Calculated properties

Li/V co-substituted wurtzite AlN with cation-site fractions of 4.17% Li and 4.17% V, zero stress, one Al44Li2V2N48 special quasirandom structure (SQS) by DFT-r2SCAN (remark: the same calculation in r2SCAN+rVV10 missed its lab check) → k_t² 7.1 %
cation-deficient wurtzite Al0.75Sc0.25N with 2.08% of cation sites vacant to compensate O on 6.25% of anion sites, (0001) film, in-plane biaxial strain +1%, a single quasi-random Al35Sc12N45O3 configuration by DFT-r2SCAN (remark: the same calculation in r2SCAN+rVV10 missed its lab check) → k_t² 16.9 %
w-AlN:Lu with Lu at 41.7% of cation sites, zero stress, one Al28Lu20N48 special quasirandom structure (SQS) by DFT-HSE06 (remark: the same calculation in r2SCAN+rVV10 missed its lab check) → k_t² 19.7 %
w-AlN:Sc with Sc at 8.33% of cation sites, (0001) film, in-plane biaxial strain -3%, a single quasi-random Al44Sc4N48 configuration by DFT-PBEsol (remark: the same calculation in r2SCAN+rVV10 missed its lab check) → k_t² 3.8 %
P-doped wurtzite AlN (8.33% anion substitution), fully relaxed Al48P4N44 supercell by DFT-PBEsol (remark: the same calculation in r2SCAN+rVV10 missed its lab check) → k_t² 7.0 %
Zn/Ti co-substituted wurtzite AlN with cation-site fractions of 8.33% Zn and 8.33% Ti, (0001) film, in-plane biaxial strain +3%, a single quasi-random Al40Zn4Ti4N48 configuration by DFT-r2SCAN (remark: the same calculation in r2SCAN+rVV10 missed its lab check) → k_t² 17.8 %
Hf,C-codoped wurtzite Al0.75Sc0.25N with 4.17% of the cation sites occupied by Hf and 4.17% of the anion sites by C, zero stress, one Al34Sc12Hf2C2N46 special quasirandom structure (SQS) by DFT-HSE06 (remark: the same calculation in r2SCAN+rVV10 missed its lab check) → k_t² 19.5 %
wurtzite Al0.67Sc0.33N with Gd on 2.08% of the cation sites, stress-free, one quasi-random Al31Sc16GdN48 cell by DFT-r2SCAN (remark: the same calculation in r2SCAN+rVV10 missed its lab check) → k_t² 19.6 %
Sr/Ti co-substituted wurtzite AlN with cation-site fractions of 4.17% Sr and 4.17% Ti, zero stress, one Al44Sr2Ti2N48 special quasirandom structure (SQS) by DFT-PBEsol (remark: the same calculation in r2SCAN+rVV10 missed its lab check) → k_t² 8.5 %
Zn/Hf co-substituted wurtzite AlN with cation-site fractions of 4.17% Zn and 4.17% Hf, zero stress, one Al44Zn2Hf2N48 special quasirandom structure (SQS) by r2SCAN+rVV10 (remark: this method missed its lab check) → k_t² 8.0 %
Zn/Sn co-substituted wurtzite AlN with cation-site fractions of 4.17% Zn and 4.17% Sn, zero stress, one Al44Zn2Sn2N48 special quasirandom structure (SQS) by DFT (LDA) (remark: the same calculation in r2SCAN+rVV10 missed its lab check) → k_t² 7.6 %
Mg/Ge co-substituted wurtzite AlN with cation-site fractions of 25% Mg and 25% Ge, zero stress, one Al24Mg12Ge12N48 special quasirandom structure (SQS) by DFT-r2SCAN (remark: the same calculation in r2SCAN+rVV10 missed its lab check) → k_t² 5.1 %
w-AlN:Sb with Sb at 4.17% of cation sites, zero stress, one Al46Sb2N48 special quasirandom structure (SQS) by DFT-HSE06 (remark: the same calculation in r2SCAN+rVV10 missed its lab check) → k_t² 3.5 %
wurtzite GaN with La on 16.7% of the cation sites, (0001) film at 0% biaxial strain, one quasi-random Ga40La8N48 cell by DFT-PBEsol (remark: not checked against measurements) → k_t² 2.5 %
wurtzite GaN with Gd on 33.3% of the cation sites, (0001) film at +1% biaxial strain, one quasi-random Ga32Gd16N48 cell by DFT (LDA) (remark: not checked against measurements) → k_t² 10.6 %
wurtzite GaN doped with Zr (12.5% of cation sites), charge-compensated by cation vacancies (4.17% of cation sites), zero stress, one Ga40Zr6N48 special quasirandom structure (SQS) by r2SCAN+rVV10 (remark: not checked against measurements) → k_t² 6.2 %